Tl₂UPuBr₈ (thallium uranium plutonium bromide) (space group P2/m) / r2SCAN+U / hole mass (along b) 17 m_e / hole mass (at 5° from [10−1]) 20 m_e
Ra₂NiPuO₆ (radium nickel plutonium oxide) (space group Fm3̄m) / r2SCAN+U shifted to the HSE06 gap / refractive index at long wavelengths 2.24 / electronic permittivity 5.01 / refractive index at 589 nm 2.34 / onset of direct absorption at 1 per μm 2.63 eV / theoretical onset above band gap 0.24 eV / onset of direct absorption at 10 per μm 3.75 eV
YAgO (yttrium silver oxide) (space group P4/nmm) / r2SCAN meta-GGA / permittivity at 633 nm (ε1) -0.37 / permittivity at 633 nm (ε2) 6.9
Ti₆PdAs₂ (titanium palladium arsenide) (space group P6̄2m) / r2SCAN meta-GGA / unscreened plasma energy of free electrons 3.10 eV / least unscreened plasma energy over polarisations 2.08 eV / lowest plasmon 9.68 eV / plasmonic quality −ε1/ε2 at 633 nm 0.12 / sunlight absorbed by an opaque piece 41 % / daylight through a 10 nm film 23 %
Ca3Ag2Si4O14 (space group C2/c) / r2SCAN meta-GGA / volume 13 Å³/atom
Rh₅Ir₄Cu intermetallic (space group P4/mmm) / r2SCAN meta-GGA / electrons per atom (filled shells, Rh 4d) 8.2 / band centre from the Fermi level (filled shells, Rh 4d) -3.25 eV / electrons per atom (filled shells, Ir 5d) 7.8 / band centre from the Fermi level (filled shells, Ir 5d) -3.77 eV / electrons per atom (filled shells, Cu 3d) 9.7 / band centre from the Fermi level (filled shells, Cu 3d) -2.70 eV
NiPdAu2 (space group P4/mmm) / r2SCAN meta-GGA / permittivity at 633 nm (ε1) -11 / permittivity at 633 nm (ε2) 17
Ir₄PdGa₅ intermetallic (space group P4/mmm) / r2SCAN meta-GGA (remark: metallic, and in good metals electrons carry most of the heat) / bulk over shear modulus 3.27 / longitudinal sound speed 4.62 km/s / transverse sound speed 2.15 km/s / mean sound speed 2.43 km/s / Debye temperature 300 K / minimum lattice thermal conductivity 0.85 W/(m K)